Simulation summary

We ran PBEsol on La2SbSe (Fd-3m) and found that its mean atomic volume is 30 Å³ per atom. When trigonal CoNi₈CuSn₂ (P3m1, #156) is calculated with HISS (remark: doubtful: the cell isn't fully relaxed), the theoretical electronic band gap is 0.0 eV. We ran r²SCAN on tetragonal Pt₅AgP (P4/mmm, #123) and found that its K_0 is 223 GPa. When monoclinic C₄F₁₂O₅Sb₂ (C2/c, #15) is calculated with r2SCAN+D3(BJ), the min. optical phonon freq. at Γ (imag. as negative) is 31.60 cm⁻¹.